DFT results

crystal, space group, method, result
YCo6Ga6, "Immm, orthorhombic", r2SCAN meta-GGA, n(Y 4d) per atom summed over filled states 2.4; centre of gravity of the occupied Y 4d states with respect to the Fermi energy -2.97 eV; n(Co 3d) per atom summed over filled states 7.8; centre of gravity of the occupied Co 3d states with respect to the Fermi energy -2.71 eV; n(Ga 4s) per atom summed over filled states 1.1; centre of gravity of the occupied Ga 4s states with respect to the Fermi energy -6.88 eV
NH4MgBr3, "P63, hexagonal", r2SCAN+rVV10, energy above hull (E_hull) 8 meV atom⁻¹; cohesive energy 3.23 eV atom⁻¹; mass density 3.03 g/cm3
C14H10N2O2, "P-1, triclinic", r2SCAN+rVV10, conduction-band effective mass 5.90 m_e
thallium tetrachloroaurate (TlAuCl4), "C2/c, monoclinic", GW (G₀W₀@r2SCAN), calculated energy gap 3.47 eV
Ga3AlSb4, P-43m, r2SCAN+rVV10, B/G 1.65; P-wave velocity V_P 4.40 km/s; shear sound velocity 2.55 km/s; average acoustic velocity 2.83 km/s; Debye temp. 275 K; minimal lattice thermal conductivity (k_min) 0.56 W m-1 K-1
ScV4Mn5, "P4/mmm, tetragonal", r2SCAN meta-GGA, Sc 3d partial density of states at the Fermi level per eV per Sc atom 1.51; V 3d partial density of states at the Fermi level per eV per V atom 0.71; Mn 3d partial density of states at the Fermi level per eV per Mn atom 0.39
C12H12N2S2, "P21/c, monoclinic", r2SCAN+rVV10, formation energy from the elements -0.01 eV atom⁻¹
C15H12FN3O, "P21, monoclinic", r2SCAN + SOC, valence-band spin splitting Δ_v 0.00 meV; spin splitting Δ_CB 0.00 meV